DFT results

At the r²SCAN level, a regular Si-N bond near the interface of Si3N4 on Si(001) (1.8 Å into the amorphous Si3N4 from interface 1, total charge 0, reaction: among the atoms of Si-N + H2, a step that breaks H-H and forms Si-H, Si-H and N-H) (remark: one path at one site in one model; a more direct path may be much lower; not checked against measurements) shows an energy of the transition state relative to the neutral site alone and H2 in the gas of 1.85 eV.